Mn3Co5Ni2 (P3m1) / DFT (PBEsol) / density 9.411 g/cm³ / mean distance to the nearest neighbour 2.404 Å / lattice constant a 2.443 Å / lattice constant c 19.68 Å / mean distance from the Ni site to its 12 nearest neighbours 2.447 Å
PbGe3O8 (C2/m), +1.6% uniaxial strain along [010], other dimensions held / DFT (r2SCAN) / mean electron effective mass 0.17 m_e
Rb3TaSeTe3 (Cm), Cm order with 53% unlike pairs / DFT (PBEsol) (remark: doubtful: a label or description may not fit the structure that was computed) / theoretical band gap 1.4 eV
Ni2CuSn4 (R-3m) / DFT (PBEsol) / elastic constant C33 168.4 GPa / elastic constant C44 56.10 GPa / Poisson's ratio (Hill average) 0.302 / longitudinal speed of sound in a polycrystal 4.406 km/s / transverse speed of sound in a polycrystal 2.348 km/s / elastic Debye temperature 296.0 K
Al3B2P5 (I-4m2) / hybrid DFT (HSE06) / density 2.579 g/cm³ / mean distance to the nearest neighbour 2.188 Å / lattice constant a 3.548 Å / lattice constant c 26.33 Å / mean distance from the P site to its 4 nearest neighbours 2.215 Å
Hf8CoPd3 (P4/mmm) / DFT (r2SCAN) (remark: doubtful: it includes the strain energy of another functional's geometry) / formation energy -0.4 eV/atom
C6H12N2O8 (P-1), at 4 GPa / HSE06+BSE / binding energy of the lowest direct exciton 3.168 eV
ZnV2Se4 (C2/m) / DFT (r2SCAN) / formation energy -0.7 eV/atom